formula; space group; theory; calculated difference between the direct and fundamental G0W0 band gaps without excitonic effects [eV]
GaTeCl; Pnnm; G0W0@r2SCAN; 0.02
yttrium aluminum garnet (Y₃Al₅O₁₂); -; G0W0@r2SCAN; 0.00
Ba2ZnSi2O7; P-421m; G0W0@r2SCAN; 0.36
YAl₃O₆; #15; G0W0@r2SCAN; 0.29
Y2ZrMoO8; I-4; G0W0@r2SCAN; 0.00
rock-salt CaTe; -; G0W0@r2SCAN; 1.16
Ca₅Ga₆O₁₄; #36; G0W0@r2SCAN; 0.00
Rb₃BAs₂; #15; G0W0@r2SCAN; 0.38